{"formula": "NbAu", "sg": "Cmme", "xc": "HSE06", "lowest Γ-point phonon frequency excluding acoustic modes (imaginary reported as negative) [1/cm]": 37.47}
{"formula": "BaSrZn4", "sg": "Imm2", "xc": "PBEsol", "lowest Γ-point phonon frequency excluding acoustic modes (imaginary reported as negative) [1/cm]": 58.94, "electron-phonon coupling strength λ": 0.565, "electron mean free path at room temperature [nm]": 4.233}
{"formula": "TaYAs", "sg": "#139", "case": "ε_biax = +2.25% in the (001) plane", "xc": "HSE06", "lowest Γ-point phonon frequency excluding acoustic modes (imaginary reported as negative) [1/cm]": 119.0}
{"formula": "InGaAsBi", "sg": "#156", "case": "in the InGaPBi lattice", "xc": "HSE12s", "lowest Γ-point phonon frequency excluding acoustic modes (imaginary reported as negative) [1/cm]": 32.13}